According to r2SCAN, Ta2Nb4C5N (C2/m) has a ρ of 10.02 g cm⁻³, a ΔE vs. competing phases of 37 meV/atom, a cohesive energy of the solid of 7.79 eV atom⁻¹ and a density of states at the Fermi level of 0.31 per eV per atom.
According to r2SCAN, Al2HgGeSb4 (I-42m, No. 121) has a ρ of 5.57 g cm⁻³, a ΔE vs. competing phases of 47 meV/atom and a cohesive energy of the solid of 2.80 eV atom⁻¹.